Calculated properties

HSE06 hybrid DFT gives ordered Zr0.5Ti0.5TaNb2Ge2 in #107 a formation energy of -0.6 eV per atom.
HSE06 hybrid DFT predicts that sodium cobalt oxide in #129 (remark: not the ground state) has a formation energy of -1.4 eV per atom.
r2SCAN meta-GGA predicts that CuAlF6 in #148 has a formation energy of -2.7 eV per atom.
optB88-vdW predicts that Sr2PtH4 in #139 has a formation energy of -0.7 eV per atom.
DFT (PBEsol) gives SrMg2P2O8 in R-3 a formation energy of -2.8 eV per atom.
HSE06 hybrid DFT predicts that LaYGa2Si2 in P-3m1 (remark: doubtful: it includes the strain energy of another functional's geometry) has a formation energy of -0.8 eV per atom.
optB88-vdW predicts that Ba2RuAlO6 in #225 (remark: not the ground state) has a formation energy of -2.8 eV per atom.
MS2 predicts that GaAuO3 in #65 (remark: doubtful: it includes the strain energy of another functional's geometry) has a formation energy of -0.9 eV per atom.
DFT (PBEsol) gives GeTiN2O in #107 a formation energy of -1.1 eV per atom.
r2SCAN+rVV10 predicts that TiPtSi in P-62m (remark: doubtful: it includes the strain energy of another functional's geometry) has a formation energy of -1.0 eV per atom.
r2SCAN+SOC predicts that Sc2SnSeS3 in Cm has a formation energy of -1.6 eV per atom.
HSE06 hybrid DFT predicts that Ag6InSb in #187 (remark: doubtful: it includes the strain energy of another functional's geometry) has a formation energy of 0.0 eV per atom.
DFT (PBEsol) gives V2MoAl in P42/mmc a formation energy of -0.2 eV per atom.
DFT (PBEsol) predicts that ZrVNb2N4 in #156 has a formation energy of -1.4 eV per atom.
DFT-LDA predicts that Sr2PbSiCl2 in C2/c (remark: doubtful: it includes the strain energy of another functional's geometry) has a formation energy of -1.3 eV per atom.
DFT (PBEsol) predicts that MnFeIn2 in #225 has a formation energy of 0.3 eV per atom.